Relaxed structures from a DFT study of Ge on Sb's site at the Ga core of the 30° Shockley partial in GaSb (F-43m)

They can include metastable forms and reference structures, such as a clean host or a free molecule. Learned potentials proposed many of the starting structures, and made any amorphous part.

The defect in the dipole's cell (Ga288GeSb287, charge -1), relaxed in r2SCAN:
576
Lattice="23.1983 -21.2788 1.0439 21.9976 21.2788 -0.9209 0 0 17.3492" pbc="T T T"
Sb 13.518 10.187 -0.389
Ga 31.077 11.063 -0.313
Sb 18.606 6.641 -0.197
Sb 26.132 6.623 -0.164
Ga 21.118 7.517 -0.162
Ga 28.628 7.501 -0.222
Sb 21.086 10.172 -0.176
Sb 28.594 10.154 -0.226
Ga 16.044 11.067 -0.249
Ga 23.594 11.051 -0.17
Sb 16.073 13.729 -0.223
Ga 26.091 14.589 -0.163
Sb 23.71 3.085 -0.078
Ga 18.673 3.988 -0.126
Ga 26.205 3.97 -0.106
Sb 23.591 13.706 -0.133
Ga 18.592 14.628 -0.149
Sb 26.117 17.244 -0.085
Sb 18.644 17.283 -0.079
Ga 21.169 18.167 -0.025
Sb 14.018 -0.481 0.149
Ga 23.831 0.432 0.052
Ga 16.461 0.452 0.058
Ga 14.036 -3.144 0.304
Ga 29.068 -3.097 0.263
Sb 31.694 -7.5 0.432
Sb 34.239 -3.872 0.431
Ga 11.611 -6.829 0.501
Ga 34.214 -6.556 0.532
Sb 11.628 -4.215 0.509
Sb 9.079 -7.583 0.641
Ga 6.604 -3.132 0.773
Ga 36.791 -3.018 0.914
Sb 6.645 -0.453 0.934
Ga 4.205 0.476 1.045
Ga 42.024 0.38 1.084
Sb 44.551 -0.446 1.171
Sb 4.561 3.118 1.304
Sb 36.961 -0.372 1.365
Ga 7.115 3.987 1.374
Sb 7.177 6.65 1.478
Ga 37.336 4.038 1.607
Sb 37.36 6.681 1.656
Ga 9.713 7.503 1.69
Sb 12.359 3.047 1.831
Sb 34.843 3.216 1.823
Ga 32.366 7.56 1.797
Sb 32.344 10.2 1.827
Ga 12.256 11.104 1.752
Ga 14.865 3.98 1.948
Sb 14.812 6.64 1.861
Sb 29.891 6.632 1.937
Sb 17.312 10.182 1.933
Sb 10.366 -0.675 2.005
Ga 29.953 3.976 2.004
Sb 22.375 6.627 2.016
Ga 17.33 7.524 1.956
Ga 24.878 7.505 2.006
Sb 24.843 10.159 1.994
Ga 27.343 11.036 1.951
Ga 19.827 11.066 1.989
Sb 19.836 13.723 2.022
Sb 27.331 13.688 1.985
Ga 22.349 14.602 2.047
Sb 32.533 -0.436 2.13
Sb 19.943 3.094 2.067
Sb 27.467 3.087 2.066
Ga 22.446 3.973 2.078
Sb 22.397 17.258 2.131
Ga 24.902 18.152 2.112
Sb 25.134 -0.454 2.211
Ga 20.097 0.445 2.242
Ga 27.627 0.433 2.168
Ga 22.742 -17.285 2.343
Sb 17.61 -0.448 2.288
Ga 12.734 0.439 2.262
Sb 20.253 -18.218 2.365
Sb 22.827 -14.624 2.428
Ga 25.335 -13.733 2.44
Ga 22.83 -6.641 2.439
Sb 22.77 -3.986 2.37
Ga 17.753 -3.102 2.395
Ga 25.273 -3.106 2.373
Ga 17.851 -13.71 2.494
Sb 17.853 -11.06 2.522
Sb 25.365 -11.072 2.472
Ga 20.35 -10.177 2.473
Ga 27.88 -10.189 2.518
Sb 20.328 -7.523 2.456
Sb 27.877 -7.529 2.492
Ga 15.314 -6.662 2.536
Sb 15.273 -4.007 2.482
Sb 30.356 -3.979 2.475
Ga 32.868 -3.055 2.524
Ga 30.393 -6.639 2.573
Ga 10.336 -3.264 2.615
Ga 34.837 0.695 2.642
Sb 32.941 -11.096 2.684
Ga 12.852 -10.225 2.661
Sb 12.836 -7.582 2.694
Sb 35.48 -7.496 2.737
Ga 7.825 -6.715 2.827
Sb 7.84 -4.072 2.887
Ga 38.014 -6.642 2.979
Ga 8.107 0.451 2.994
Sb 38.071 -3.984 3.061
Ga 40.622 -3.113 3.16
Sb 3.034 -0.458 3.215
Ga 0.552 0.449 3.268
Sb 40.905 -0.461 3.358
Ga 38.429 0.368 3.489
Sb 8.429 3.068 3.529
Sb 38.543 3.068 3.729
Ga 36.118 7.551 3.843
Ga 10.995 3.886 3.922
Sb 10.994 6.577 3.892
Sb 13.517 10.184 3.949
Ga 33.635 4.165 3.982
Sb 33.595 6.773 3.979
Ga 13.514 7.505 4.004
Ga 31.096 11.052 4.021
Sb 18.599 6.634 4.141
Ga 28.639 7.515 4.112
Sb 28.6 10.166 4.11
Ga 16.041 11.068 4.09
Sb 16.061 13.733 4.121
Sb 16.151 3.093 4.161
Sb 31.215 3.089 4.156
Ga 18.666 3.978 4.215
Ga 26.208 3.969 4.23
Sb 26.143 6.624 4.171
Ga 21.111 7.514 4.176
Sb 21.086 10.171 4.159
Ga 23.595 11.052 4.167
Sb 23.602 13.709 4.202
Ga 18.586 14.605 4.2
Ga 26.106 14.595 4.172
Sb 26.154 17.255 4.248
Ga 31.287 0.407 4.309
Sb 23.715 3.088 4.257
Sb 18.635 17.26 4.294
Ga 21.156 18.152 4.318
Sb 28.813 -0.456 4.391
Sb 21.395 -0.449 4.396
Ga 16.293 0.448 4.427
Ga 23.882 0.437 4.373
Sb 23.99 -18.166 4.506
Ga 19.028 -17.294 4.549
Ga 26.51 -17.267 4.524
Ga 21.509 -3.102 4.529
Sb 13.791 -0.475 4.544
Sb 19.084 -14.63 4.639
Sb 26.59 -14.609 4.613
Ga 21.579 -13.732 4.604
Sb 21.597 -11.072 4.638
Ga 24.102 -10.186 4.636
Sb 24.087 -7.529 4.618
Ga 26.598 -6.651 4.645
Ga 19.076 -6.644 4.626
Sb 19.018 -3.991 4.561
Sb 26.544 -3.996 4.566
Ga 14.009 -3.125 4.646
Ga 29.052 -3.101 4.607
Ga 29.113 -13.727 4.679
Sb 29.154 -11.062 4.702
Ga 16.606 -10.183 4.701
Sb 16.583 -7.533 4.691
Sb 14.122 -11.092 4.795
Ga 31.68 -10.178 4.824
Sb 31.698 -7.501 4.768
Ga 11.548 -6.654 4.848
Sb 34.25 -3.879 4.765
Ga 34.22 -6.563 4.866
Sb 11.523 -3.983 4.862
Sb 9.073 -7.578 4.979
Ga 6.665 -3.144 5.104
Ga 36.824 -3.082 5.238
Sb 6.908 -0.477 5.21
Ga 34.911 0.694 5.159
Ga 4.404 0.45 5.333
Sb 44.504 -0.458 5.55
Ga 42.02 0.439 5.614
Sb 4.588 3.108 5.631
Sb 37.191 -0.467 5.685
Ga 7.13 3.979 5.693
Sb 7.188 6.644 5.802
Ga 37.353 4.05 5.91
Sb 37.367 6.689 5.99
Ga 9.72 7.501 6.021
Sb 34.881 3.191 6.071
Ga 12.255 11.103 6.09
Sb 12.319 3.028 6.188
Sb 14.798 6.622 6.205
Ga 32.359 7.57 6.182
Sb 32.342 10.207 6.186
Ga 14.845 3.955 6.293
Ga 29.944 3.98 6.304
Sb 29.884 6.636 6.276
Ga 17.321 7.512 6.294
Ga 24.88 7.504 6.338
Sb 17.309 10.172 6.268
Sb 24.842 10.157 6.331
Ga 27.341 11.032 6.291
Ga 19.827 11.052 6.326
Sb 27.325 13.682 6.33
Sb 32.757 -0.379 6.41
Sb 19.949 3.094 6.402
Sb 27.46 3.086 6.406
Ga 22.45 3.974 6.414
Sb 22.378 6.628 6.35
Sb 19.843 13.709 6.362
Ga 22.355 14.597 6.38
Ga 24.914 18.156 6.437
Ga 20.124 0.445 6.538
Sb 22.408 17.254 6.462
Sb 17.644 -0.453 6.559
Sb 25.099 -0.458 6.577
Ga 27.58 0.432 6.55
Sb 20.243 -18.172 6.72
Ga 22.75 -17.273 6.689
Sb 22.766 -3.99 6.713
Ga 17.756 -3.106 6.719
Ga 25.268 -3.109 6.714
Sb 22.823 -14.615 6.768
Ga 17.86 -13.716 6.822
Ga 25.332 -13.721 6.78
Sb 25.367 -11.062 6.809
Ga 20.352 -10.179 6.813
Sb 20.326 -7.525 6.799
Sb 27.886 -7.518 6.828
Ga 22.826 -6.644 6.781
Sb 15.276 -4.012 6.802
Sb 30.378 -3.957 6.807
Ga 12.565 0.422 6.763
Sb 17.856 -11.064 6.86
Ga 27.884 -10.179 6.858
Ga 15.321 -6.666 6.862
Ga 30.406 -6.623 6.907
Ga 32.896 -3.016 6.85
Sb 32.942 -11.098 7.02
Ga 12.853 -10.229 6.962
Sb 12.84 -7.587 6.959
Sb 35.473 -7.498 7.08
Ga 10.305 -3.26 7.141
Ga 7.819 -6.726 7.172
Ga 38.005 -6.646 7.334
Sb 7.816 -4.086 7.261
Sb 38.047 -3.985 7.437
Ga 40.592 -3.114 7.521
Sb 3.099 -0.452 7.48
Ga 7.93 0.477 7.5
Ga 0.62 0.452 7.563
Sb 10.285 -0.667 7.751
Sb 40.769 -0.452 7.795
Ga 38.281 0.475 7.941
Sb 8.388 3.09 7.886
Sb 38.512 3.136 8.084
Sb 10.983 6.583 8.234
Ga 36.115 7.556 8.181
Ga 10.972 3.897 8.272
Ga 33.65 3.999 8.296
Sb 33.63 6.658 8.304
Ga 13.508 7.506 8.342
Sb 13.517 10.184 8.286
Sb 28.594 10.153 8.448
Ga 16.044 11.059 8.427
Ga 31.077 11.063 8.362
Sb 16.17 3.09 8.496
Sb 31.181 3.116 8.483
Ga 18.673 3.988 8.549
Sb 18.606 6.641 8.478
Sb 26.132 6.622 8.511
Ga 21.117 7.517 8.513
Ga 28.628 7.501 8.453
Sb 21.086 10.172 8.501
Ga 23.594 11.05 8.505
Sb 16.071 13.722 8.457
Sb 23.591 13.705 8.544
Ga 18.595 14.602 8.534
Ga 26.091 14.589 8.512
Ga 31.414 0.473 8.555
Sb 23.711 3.084 8.596
Ga 26.205 3.969 8.569
Sb 26.116 17.244 8.593
Sb 18.654 17.258 8.627
Sb 21.341 -0.45 8.747
Sb 28.918 -0.448 8.689
Ga 23.831 0.431 8.726
Ga 16.461 0.452 8.732
Ga 21.177 18.153 8.652
Sb 24.005 -18.164 8.839
Sb 14.017 -0.481 8.824
Ga 19.021 -17.278 8.916
Ga 26.524 -17.268 8.851
Sb 26.597 -14.61 8.941
Ga 21.579 -13.729 8.948
Sb 19.003 -3.989 8.901
Sb 26.555 -3.986 8.901
Ga 21.496 -3.103 8.867
Ga 29.068 -3.098 8.938
Sb 19.079 -14.618 8.985
Ga 29.122 -13.737 9.01
Sb 21.601 -11.07 8.977
Sb 29.156 -11.069 9.037
Ga 16.596 -10.192 9.039
Ga 24.106 -10.183 8.976
Sb 16.567 -7.538 9.031
Sb 24.095 -7.526 8.955
Ga 19.061 -6.644 8.966
Ga 26.606 -6.644 8.981
Ga 14.036 -3.144 8.979
Sb 14.098 -11.072 9.133
Sb 31.692 -7.502 9.107
Sb 34.23 -3.877 9.108
Ga 31.679 -10.18 9.161
Ga 11.611 -6.83 9.176
Ga 34.212 -6.562 9.21
Sb 11.627 -4.215 9.184
Sb 9.079 -7.584 9.316
Ga 6.604 -3.132 9.449
Ga 36.78 -3.039 9.606
Sb 6.641 -0.453 9.611
Ga 4.201 0.477 9.726
Sb 44.591 -0.459 9.859
Ga 42.11 0.436 9.938
Sb 4.56 3.119 9.982
Ga 7.115 3.987 10.05
Sb 36.941 -0.396 10.081
Sb 7.176 6.65 10.153
Ga 37.325 4.045 10.301
Sb 37.358 6.686 10.334
Ga 9.713 7.502 10.366
Ga 12.256 11.103 10.428
Sb 12.359 3.047 10.505
Sb 34.838 3.212 10.501
Sb 14.811 6.639 10.537
Ga 32.367 7.558 10.473
Sb 32.344 10.199 10.501
Ga 14.865 3.98 10.623
Sb 29.891 6.631 10.611
Ga 17.33 7.524 10.631
Sb 17.312 10.182 10.611
Ga 27.342 11.036 10.626
Sb 10.364 -0.675 10.678
Sb 19.943 3.094 10.741
Sb 27.467 3.086 10.741
Ga 29.954 3.975 10.68
Sb 22.375 6.627 10.691
Ga 24.878 7.505 10.681
Sb 24.843 10.158 10.67
Ga 19.827 11.065 10.667
Sb 19.836 13.723 10.712
Sb 27.331 13.687 10.66
Ga 22.348 14.603 10.724
Sb 32.528 -0.437 10.808
Ga 27.629 0.432 10.843
Ga 22.446 3.973 10.752
Sb 22.394 17.258 10.818
Ga 24.9 18.152 10.79
Sb 25.135 -0.454 10.885
Ga 12.732 0.439 10.936
Ga 20.097 0.445 10.916
Ga 22.761 -17.274 11.027
Sb 22.77 -3.987 11.044
Ga 25.273 -3.107 11.048
Sb 17.61 -0.448 10.962
Sb 20.259 -18.174 11.062
Sb 22.83 -14.616 11.106
Ga 25.339 -13.729 11.116
Sb 25.366 -11.07 11.147
Ga 20.351 -10.18 11.148
Sb 20.328 -7.526 11.13
Ga 22.829 -6.642 11.114
Ga 17.753 -3.102 11.069
Ga 17.853 -13.718 11.173
Sb 17.854 -11.066 11.196
Ga 27.881 -10.188 11.194
Sb 27.877 -7.528 11.167
Ga 15.315 -6.663 11.21
Ga 30.393 -6.639 11.25
Sb 15.272 -4.008 11.156
Sb 30.356 -3.979 11.151
Ga 32.869 -3.056 11.208
Ga 12.853 -10.227 11.336
Ga 10.335 -3.264 11.29
Ga 34.823 0.699 11.345
Sb 32.941 -11.096 11.359
Sb 12.836 -7.583 11.368
Sb 35.48 -7.497 11.414
Ga 7.825 -6.715 11.502
Sb 7.84 -4.072 11.562
Ga 38.014 -6.644 11.66
Sb 38.07 -3.987 11.749
Ga 8.106 0.451 11.668
Ga 40.622 -3.116 11.857
Sb 3.032 -0.458 11.9
Ga 0.549 0.448 11.98
Sb 40.908 -0.469 12.113
Ga 38.432 0.367 12.184
Sb 8.429 3.068 12.204
Sb 38.543 3.068 12.409
Ga 36.119 7.55 12.525
Ga 10.995 3.887 12.597
Sb 10.994 6.578 12.568
Sb 13.518 10.186 12.625
Ga 33.635 4.164 12.662
Sb 33.595 6.772 12.655
Ga 13.514 7.507 12.679
Ga 31.096 11.051 12.696
Sb 16.151 3.093 12.835
Sb 31.215 3.088 12.833
Sb 18.599 6.634 12.817
Sb 26.143 6.624 12.846
Ga 28.639 7.515 12.786
Sb 21.087 10.17 12.836
Sb 28.6 10.166 12.784
Ga 16.041 11.073 12.766
Ga 23.595 11.053 12.842
Sb 16.062 13.737 12.802
Ga 26.106 14.595 12.847
Sb 23.715 3.088 12.931
Ga 18.666 3.978 12.89
Ga 26.208 3.969 12.904
Ga 21.112 7.514 12.851
Sb 23.601 13.71 12.879
Ga 18.581 14.628 12.884
Sb 26.153 17.254 12.925
Ga 23.882 0.437 13.047
Ga 31.287 0.406 12.988
Sb 18.618 17.282 13.008
Ga 21.14 18.167 12.996
Sb 28.813 -0.456 13.068
Sb 21.395 -0.449 13.07
Ga 16.292 0.448 13.101
Sb 23.99 -18.165 13.192
Ga 26.51 -17.266 13.203
Sb 19.018 -3.991 13.235
Sb 26.544 -3.996 13.241
Ga 21.509 -3.102 13.203
Sb 13.791 -0.475 13.218
Ga 19.027 -17.291 13.263
Sb 19.084 -14.628 13.323
Sb 26.591 -14.608 13.289
Ga 21.58 -13.731 13.285
Sb 21.597 -11.071 13.314
Ga 24.102 -10.186 13.312
Sb 24.087 -7.529 13.293
Ga 26.598 -6.651 13.32
Ga 19.076 -6.645 13.301
Ga 14.009 -3.125 13.32
Ga 29.052 -3.102 13.283
Ga 29.114 -13.726 13.355
Sb 29.155 -11.061 13.377
Ga 16.606 -10.184 13.375
Sb 16.583 -7.534 13.364
Sb 31.7 -7.499 13.443
Sb 34.257 -3.875 13.442
Sb 14.122 -11.093 13.471
Ga 31.681 -10.176 13.5
Ga 11.548 -6.654 13.522
Ga 34.222 -6.558 13.544
Sb 11.523 -3.983 13.536
Sb 9.073 -7.578 13.652
Ga 6.664 -3.145 13.779
Ga 36.831 -3.065 13.928
Sb 6.911 -0.478 13.885
Ga 34.927 0.691 13.859
Ga 4.408 0.449 14.012
Sb 44.455 -0.445 14.239
Sb 4.59 3.108 14.308
Sb 37.211 -0.458 14.39
Ga 7.131 3.98 14.368
Ga 41.932 0.39 14.462
Sb 7.189 6.646 14.477
Ga 37.362 4.04 14.604
Sb 34.884 3.194 14.75
Sb 37.37 6.683 14.669
Ga 9.721 7.505 14.696
Ga 12.258 11.113 14.764
Sb 12.32 3.028 14.862
Sb 14.799 6.623 14.879
Ga 32.359 7.57 14.858
Sb 17.309 10.175 14.943
Sb 32.342 10.207 14.86
Ga 14.846 3.957 14.968
Ga 29.944 3.981 14.979
Sb 22.378 6.627 15.025
Sb 29.884 6.636 14.95
Ga 17.321 7.514 14.968
Ga 24.881 7.504 15.013
Sb 24.842 10.157 15.005
Ga 27.341 11.032 14.965
Ga 19.827 11.058 15.001
Sb 19.842 13.714 15.037
Sb 27.325 13.682 15.004
Sb 32.759 -0.38 15.088
Sb 19.949 3.094 15.077
Sb 27.46 3.087 15.081
Ga 22.45 3.974 15.089
Ga 22.352 14.605 15.054
Sb 22.402 17.26 15.136
Ga 24.909 18.156 15.111
Sb 17.644 -0.453 15.233
Ga 20.124 0.445 15.212
Ga 27.578 0.433 15.226
Sb 25.098 -0.457 15.252
Sb 20.239 -18.199 15.416
Ga 22.736 -17.278 15.373
Sb 22.822 -14.618 15.447
Sb 22.766 -3.989 15.387
Ga 17.756 -3.106 15.393
Ga 25.268 -3.109 15.389
Ga 12.566 0.423 15.438
Ga 17.858 -13.709 15.503
Ga 25.33 -13.722 15.456
Sb 17.854 -11.058 15.535
Sb 25.367 -11.063 15.485
Ga 20.351 -10.177 15.489
Ga 27.883 -10.179 15.533
Sb 20.326 -7.523 15.474
Sb 27.887 -7.518 15.503
Ga 15.321 -6.666 15.535
Ga 22.827 -6.643 15.456
Sb 15.276 -4.011 15.476
Sb 30.38 -3.956 15.482
Ga 32.899 -3.017 15.527
Ga 12.853 -10.228 15.637
Sb 12.839 -7.587 15.633
Ga 30.407 -6.622 15.582
Sb 32.946 -11.093 15.695
Sb 35.483 -7.486 15.755
Ga 7.819 -6.726 15.846
Ga 10.305 -3.26 15.815
Sb 7.816 -4.087 15.935
Ga 38.012 -6.614 16.009
Sb 38.088 -3.954 16.11
Ga 40.603 -2.914 16.208
Sb 3.099 -0.453 16.153
Ga 0.614 0.437 16.234
Ga 7.934 0.478 16.174
Sb 10.288 -0.667 16.427
Ge 40.764 -0.449 16.467
Ga 38.473 0.42 16.617
Sb 8.39 3.091 16.56
Sb 38.533 3.109 16.759
Ga 10.973 3.898 16.946
Sb 10.983 6.585 16.909
Ga 36.116 7.556 16.856
Ga 33.65 4.001 16.971
Sb 33.63 6.66 16.979
Ga 13.508 7.51 17.017
Ga 31.413 0.473 17.229
Sb 16.17 3.09 17.171
Sb 31.181 3.117 17.158
Sb 21.34 -0.45 17.421
Sb 28.917 -0.447 17.364
Sb 24.004 -18.175 17.514
Ga 26.519 -17.269 17.526
Ga 21.496 -3.102 17.542
Ga 19.022 -17.26 17.593
Sb 26.596 -14.611 17.616
Ga 21.579 -13.723 17.623
Sb 24.097 -7.524 17.629
Ga 19.061 -6.643 17.641
Sb 19.003 -3.987 17.575
Sb 26.556 -3.985 17.575
Sb 19.081 -14.605 17.661
Ga 29.121 -13.737 17.684
Sb 21.603 -11.065 17.652
Sb 29.156 -11.069 17.711
Ga 16.595 -10.187 17.714
Ga 24.107 -10.18 17.651
Sb 16.566 -7.534 17.705
Ga 26.607 -6.642 17.655
Sb 14.098 -11.071 17.807
Ga 31.68 -10.178 17.834
